Simulation summary

crystal & space group & case & functional & remark & ¹⁷⁷Hf isotropic hyperfine parameter a$_{iso}$ [MHz] & ¹⁷⁷Hf dipolar HFC A$_{dip}$ (A∥ = A$_{iso}$ + 2A_dip) [MHz] \\
\hline
monoclinic hafnium dioxide & #14 & N$_{\mathrm{O}}$–Y$_{\mathrm{Hf}}$ center, charge +3, spin 1/2, on the O site with 3 Hf at a mean 2.08 Å, about C1 symmetry, nucleus: Hf with 7 O at 2.02 to 2.26 Å and 1 N at 2.58 Å, 2.58 Å from the atom with the most spin & PBEsol on HSE06 geometries & the isotropic part lacks core polarization & 20.9 & 1.31 \\
HZO (HfZrO$_{4}$) & #7 & Mg$_{\mathrm{Hf}}$–W$_{\mathrm{Hf}}$ center, polar orthorhombic phase, Hf and Zr in alternate (001) planes, charge +1, spin 1/2, about C1 symmetry, nucleus: Hf with 7 O at 2.02 to 2.28 Å, 2.28 Å from the atom with the most spin & PBEsol on HSE06 geometries & the isotropic part lacks core polarization & -13.5 & -0.63 \\
hafnium orthosilicate (HfSiO$_{4}$) & #141 & F$_{\mathrm{O}}$–V$_{\mathrm{Hf}}$ center, charge 0, spin 1/2, about C1 symmetry, nucleus: Hf with 8 O at 2.11 to 2.27 Å, 4.17 Å from the atom with the most spin & HSE06 & this charge is never the stable one; the isotropic part lacks core polarization & -1.34 & 0.14 \\